Simulation summary

Calculations on one Cu atom on free-standing single-layer 1H-MoS2 with a lone substitutional Nb on one Mo position (as adsorbed, periodic sheet model with 81 atoms) with HSE06+rVV10 on r2SCAN+rVV10 geometries yield a HOMO energy relative to the vacuum level on the atom's side of -6.14 eV and an absolute LUMO level on the vacuum scale, atom side of -3.99 eV. With a mean-field microkinetic model on optB88-vdW//rev-vdW-DF2 (worse than guessing on published processes), we obtain for plasma-free, thermal ALD of MnP-type RhSi on its own Si-terminated (011) face (indexed with b < a < c), dosing CpRh(η2-C2H4)2 before SiH2I2 (doses: 10 Pa for 2 s then 100 Pa for 10 s, with 5 s purges) (remark: this model missed its lab check; the model has no sink for the precursor's carbon, so any that stays limits growth; some by-products' volatility is assumed) a T_low of the atomic layer deposition window, scanned from 50 to 400 °C of 400 °C. With PW6B95-D3(BJ)//ωB97X-D3(BJ), we obtain for the reactant complex (RC) for the abstraction TaF5(g) + SiCl3(g) → TaF4(g) + SiCl3F(g) (doublet spin state) (remark: not checked against measurements; strong spin-orbit coupling is left out) a relative enthalpy at 298 K (vs. separated reactants) of -24.4 kJ/mol. Calculations on W_4/β-Si3N4(10-10) with surface NH2 and NH densities of 4.5 and 4.5 nm⁻², respectively (putative global minimum, unreacted with the surface) with HSE06+D3(BJ)//r2SCAN+rVV10 (remark: the same calculation in r2SCAN+rVV10 missed its lab check; rests on an intact structure that is metastable against reacting with the surface) yield a binding energy per atom relative to free atoms (positive = bound) of 4.29 eV and a fragmentation energy into adsorbed clusters of 2 and 2 atoms of 4.81 eV. Calculations on a single Co adatom on Ru(0001) with Mn in a quarter of its top layer with r2SCAN+rVV10 (remark: not checked against measurements; the program warned about an electronic state; the added element's arrangement is assumed) yield a surface migration energy by the hopping mechanism, easiest direction of 0.534 eV. Calculations on randomly distributed O interstitials in Si1 Ti1 [Pnma] (3.1 defects per 100 lattice sites) with PBEsol yield a density of states at the Fermi level of 0.34 states/(eV atom). Calculations on interstitial H next to interstitial O in beta-Ga2O3 [C2/m] (charge +1, at a 3-fold site of O, C1 symmetry, local vibrational mode: the 3rd highest of 4, mainly a stretch of O-O) with r2SCAN (remark: its lab check passed, but had no case like this) yield a H→D isotope shift of the defect's harmonic vibrational frequency of -2.1 cm⁻¹, a ratio of harmonic wavenumbers before and after replacing the H atom in the defect with deuterium of 1.002, a harmonic ¹⁶O → ¹⁸O isotope shift for the defect O atom of -30.3 cm⁻¹ and a Δω_harm (¹⁶O → ¹⁸O, one O at 1.43 Å from the defect O) of -25.8 cm⁻¹. With B3LYP-D4/C-PCM, we obtain for the second intermediate in the aqueous cleavage of the Si-O bond of Si(OH)2F-OSi(OH)3 (a cluster model of SiO2) by acid hydrolysis with H3O⁺ (3 further explicit waters, etchant at 1 mol/L, associative path; at this point: adduct) a length of the Si–O bond to the leaving group of 1.723 Å. With LDA, we obtain for wurtzite Zn0.67Mg0.33O with Se on 8.33% of the anion sites (stress-free, one quasi-random Zn32Mg16O44Se4 cell) (remark: not checked against measurements) a static dielectric tensor component ε_11 = ε_22 at constant strain (3 ∥ c) of 8.29 and an ε_zz (static, z ∥ c) at constant strain of 9.57. Calculations on a Zn atom (bonded to 4 O; 2.95 Å from the defect) at an O vacancy holding two H (charge +2; as one H on metal and a hydroxyl; the missing O was bonded to 3 In; nearest metals In at 2.1 Å, In at 2.2 Å, In at 2.9 Å, Zn at 3.5 Å and In at 3.6 Å) in amorphous indium-zinc oxide (1:5 In:Zn) with r2SCAN (remark: not checked against measurements; a learned potential made the glass; without the cell's charged background, about 0.2 eV higher per unit of positive charge; with the core hole its sign may differ) yield an initial-state Zn 1s core-level shift (CLS) from the mean Zn binding energy in the defect-free film of 0.25 eV and a defect-induced initial-state shift in the Zn 1s binding energy of the same atom of 0.11 eV. Calculations on the gas-phase reaction SiCl3N(CH3)2 → SiCl3N(CH2)(CH3) + H with ωB97M-V//PBE0-D3(BJ) (remark: not checked against measurements) yield a heat of reaction, ΔH, at 298 K of 390.2 kJ/mol. With r2SCAN, we obtain for an In atom (bonded to 6 O at 2.08 to 2.32 Å) in amorphous In-Ga-Zn oxide (In:Ga:Zn = 2:2:1) (defect-free, quenched sample 4) (remark: such values missed their lab check, which had only other elements; a learned potential made the glass) a QCC C_Q for In-115 of -186 MHz and a quadrupolar asymmetry parameter η_Q of 0.70. With r2SCAN+rVV10//rev-vdW-DF2, we obtain for CH3O adlayer on Si-terminated Mo5Si3(110) (1.01 nm² of surface per periodic cell) (remark: not checked against measurements; the surface itself rearranges; at best metastable in rev-vdW-DF2; may be far too high, as forms that rebuild the surface were set aside) an average formation energy per adsorbate at a coverage of 13.9 nm⁻², relative to gas-phase CH4, H2O and H2 of 1.26 eV. Calculations on OBO* dissociation to BO* + O* at the (211) surface of rhodium with rev-vdW-DF2 (remark: not checked against measurements) yield an energy of reaction with all species adsorbed separately of 0.30 eV. With LDA, we obtain for the perovskite modification of BaSnO3 (pseudomorphic (001) layer, equibiaxial strain -1%, crystal symmetry I4/mcm, pseudocubic axis convention a ≤ b) (remark: not checked against measurements; functionals give different space groups) a unit-cell dimension a of 4.044 Å, a unit-cell edge length b of 4.044 Å, a c-axis length of 4.120 Å, a volume per f.u. of 67.38 Å³ and an average cation–anion–cation bond angle between linked octahedra of 174.0 °. Calculations on an O atom (neighbours Ga at 1.86 Å (which has 5 O), In at 2.14 Å (5 O), In at 2.17 Å (4 O); 3.58 Å from the defect) at an O vacancy holding one H (charge 0; as H on metal; the missing O was bonded to 1 In, 1 Ga and 1 Zn; nearest metals Ga at 1.8 Å, In at 2.0 Å, Zn at 2.5 Å, Zn at 2.8 Å and Ga at 3.6 Å) in amorphous-phase InGaZnO4 with HSE06 on r2SCAN geometries (remark: not checked against measurements; a learned potential made the glass; it may ionize in a larger cell; this form is never the stable one in HSE06) yield an isotropic ¹⁷O hyperfine constant a_iso of -70.8 MHz, a ¹⁷O HFC tensor principal value of least magnitude of -58.8 MHz, a principal ¹⁷O HFCC (middle in magnitude) of -58.9 MHz and a principal ¹⁷O HFCC (largest in magnitude) of -94.6 MHz. With transition-state theory on ωB97M-V//r2SCAN+rVV10, we obtain for the reaction OH* + BuNH2 → C4H10N* + H2O (BuNH2 = butylamine) on methylated amorphous SiO2 (a model of SiOCH), with 2.8 Si-CH3 and 1.4 OH per nm² (1.45 nm² cell, gas at 10 Pa) (remark: r2SCAN+rVV10 missed its lab check on sticking probabilities; one patch of a glass that a learned potential made; the slab may have a lower form) a log10(r_net / s⁻¹) per site at 150 °C, competing reactions neglected of -7.6, a log10(r_net / s⁻¹) per site at 250 °C, competing reactions neglected of -6.4, a log10(r_net / s⁻¹) per site at 350 °C, competing reactions neglected of -5.5 and a log10(r_net / s⁻¹) per site at 450 °C, competing reactions neglected of -4.9. Calculations on an F atom (in F5Mo; bonded to Mo, and to Si of the surface; one of 2 alike) of reacted MoF6 (split into F4Mo (on Ni and Si) and 2 × F (on Si)) on pristine NiSi(010) in the Pnma setting with b as the smallest lattice parameter (adsorbed at a surface density of 0.89 × 10¹⁴ per cm²) with PBEsol ΔSCF on r2SCAN+rVV10 geometries (remark: not checked against measurements; the thin slab distorts; the surface is metastable, as it has a lower form; other products may be lower) yield a F 1s binding energy shift relative to F bonded to Mo in gas-phase MoF6 (work function of the adsorbate-free surface added) of -3.24 eV. With r2SCAN, we obtain for a freestanding 1.17-nm-thick (110)-oriented thin film of Au [Fm-3m] (8-monolayer film, J ∥ [1-10], 300 K) (remark: not checked against measurements) a conductance per unit width in the ballistic limit (Fermi energy shifted by -0.2 eV) of 13.7 G₀/nm, a conductance per unit width in the ballistic limit (Fermi energy shifted by -0.1 eV) of 13.8 G₀/nm, a conductance per unit width in the ballistic limit (Fermi energy shifted by +0.1 eV) of 14.2 G₀/nm and a conductance per unit width in the ballistic limit (Fermi energy shifted by +0.2 eV) of 14.5 G₀/nm. Calculations on the gas-phase reaction [Sn(NEt2)2]2 → 2 Sn(NEt2)2 with a collision-limit estimate on PBE0-D3(BJ) (remark: not checked against measurements) yield a log10 of an upper bound on the high-pressure rate constant in s⁻¹ at 200 °C of 7.7, a log10 of an upper bound on the high-pressure rate constant in s⁻¹ at 300 °C of 9.9 and a log10 of an upper bound on the high-pressure rate constant in s⁻¹ at 400 °C of 11.5. Calculations on interstitial H in amorphous Ga-Zn oxide (Ga:Zn = 1:5) (mean over sites) with HSE06 (remark: a learned potential made the glass; not checked against measurements; some of its traps are shallow in r2SCAN, and may ionise in a larger cell) yield an energy of a hydroxyl with two nearby trapped electrons relative to the hydride in charge state -1 of -0.06 eV. With ωB97M-V//ωB97X-D3(BJ), we obtain for gas-phase negative ion formation via e⁻ + CClBrI → CClI + Br⁻ (remark: not checked against measurements) a thermochemical onset at 0 K of -0.93 eV. Calculations on H impurity at the coincidence interface of (111)-oriented Rh and (0001)-oriented Ti (most stable site, solute coverage 1 per 1.00 nm², surface-cell ratio 16:13, rotation angle 13.9°, Ti strain 1.6% and 1.6%) with r2SCAN (remark: an idealized interface, with no sites tried inside the Ti) yield a d_min(H-Ti) at the H solute of 1.85 Å, a m_Hirshfeld of the H solute of 0.00 μ_B and a V_Voronoi of the H solute of 10.4 Å³. Calculations on the initial uptake of (1-ethyl-1,4-cyclohexadiene)(ethylbenzene)ruthenium with no inhibitor on Si(100)-(2×1), with one H on each dimer atom versus amorphous SiO2 with 4.1 OH per nm² (precursor at 10 Pa) with transition-state theory on optB88-vdW//r2SCAN+rVV10 (no better than guessing on published processes) (remark: r2SCAN+rVV10 missed its lab check on sticking probabilities; first steps on ideal surfaces, not a film's selectivity; one patch of a glass that a learned potential made; the limits are for a further step that takes 1 s or no time; the reference surface relaxed to a lower form; the slab has a lower form; this approach missed its lab check on selectivity; uptake on H-terminated Si is rough; uptake on SiO2 is rough) yield a lower limit of the log10 uptake rate ratio (H-terminated Si/SiO2) at 250 °C of -4.0, a lower limit of the log10 uptake rate ratio (H-terminated Si/SiO2) at 350 °C of -4.6, an upper limit of log10 selectivity (ratio of uptake rates) for H-terminated Si over SiO2 at 250 °C of 0.5 and an upper limit of log10 selectivity (ratio of uptake rates) for H-terminated Si over SiO2 at 350 °C of 1.2.